OH-covered monoclinic HfO2(-111) (2.3 terminal OH nm⁻², 2.3 bridging OH nm⁻²), band of the O-H stretch of hydrogen-bonded OH bonded to two Hf (2 modes per cell) at the reacting site before the step O-H* + MoF6 → O-MoF5* + HF, cell covering 1.3 square nanometres / PBEsol (remark: not checked against measurements; other bonds also changed, which the equation doesn't show) / infrared band strength per cell for out-of-plane polarisation: 92 km/mol
OH-terminated α-cristobalite SiO2(101) with 4.9 single Si-OH groups per nm², band of the skeletal bend at Mo bonded to three N and O (mixed with the skeletal bend at N bonded to two C and Mo; 2 modes per cell) at the reacting site before the step O-Mo(NMe2)3* → O-MoH(NMe2)2* + MeN=CH2 (earlier: Mo(NMe2)4 binds at O-H and loses NMe2 as HNMe2), cell covering 1.6 square nanometres / rev-vdW-DF2 (remark: not checked against measurements; less sure, as it couples to atoms that were held) / infrared band strength per cell for out-of-plane polarisation: 4.8 km/mol
β-Si3N4(0001) with 6.0 NH2/nm² and 6.0 NH/nm², band of the twist of NH2 bonded to Hf and Si (one mode per cell) at the reacting site after the step N-H* + Hf(NMe2)4 → N-Hf(NMe2)3* + HNMe2, cell covering 1.5 square nanometres / r²SCAN+rVV10 (remark: not checked against measurements; the product may have lower forms) / infrared band strength per cell for out-of-plane polarisation: 2.4 km/mol
bare AlN(10-10), band of the antisymmetric Al-N stretch of N bonded to three Al and Hf (mixed with the Hf-N stretch of N bonded to three Al and Hf; the highest in wavenumber of 3 such; one mode per cell) at the reacting site after the step Hf(NMe2)4 → Hf(NMe2)3* + NMe2*, cell covering 0.9 square nanometres / r²SCAN+rVV10 (remark: not checked against measurements; the product may have lower forms) / infrared band strength per cell for out-of-plane polarisation: 43 km/mol
germanium (100)-(2×1) surface with one SH group and one hydrogen atom per dimer and the groups lined up on one side of the row, band of the bend of GeH bonded to three Ge (8 modes per cell) at the reacting site after the step S-H* + HfCl4 → S-HfCl3* + HCl, cell covering 1.3 square nanometres / r²SCAN+rVV10 (remark: not checked against measurements; the product may have lower forms) / infrared band strength per cell for out-of-plane polarisation: 1.4 km/mol
bare Ru(0001), band of the bend of CH bonded to two C, Pt and Ru (the 8th highest in wavenumber of 8 such; 2 modes per cell) at the reacting site after the step Pt(MeCp)Me3 → C9H15Pt* + H* (Pt(MeCp)Me3 dissociates at a C-H bond of the ring's methyl), 1.0 nm² cell / PBEsol (remark: not checked against measurements; the product may have lower forms) / infrared band strength per cell for out-of-plane polarisation: 13 km/mol
Si(001)-(2×1) slab with the remaining surface sites passivated by hydrogen, band of the antisymmetric deformation of SiH3 bonded to Si (4 modes per cell) at the reacting site after the step Si2H6(g) → SiH3* + SiH3* (at the two atoms of one dimer (bare Si and bare Si)), cell covering 2.4 square nanometres / PBEsol (remark: not checked against measurements; the product may have lower forms) / infrared band strength per cell for out-of-plane polarisation: 3.2 km/mol
surface-hydroxylated α-Al2O3(0001) with bridge-bonded OH at an areal density of 15.3 nm⁻², band of the antisymmetric Al-C stretch of CH3 bonded to Al (mixed with the rock of CH3 bonded to Al; the higher in wavenumber of 2 such; 2 modes per cell) at the reacting site after the step O-SiMe3* + Al2Me6 → O-Al2Me5* + SiMe4 (earlier: SiMe3(NMe2) binds at O-H and loses NMe2 as HNMe2), cell covering 1.4 square nanometres / r²SCAN+rVV10 (remark: not checked against measurements; the product may have lower forms) / infrared band strength per cell for out-of-plane polarisation: 2.5 km/mol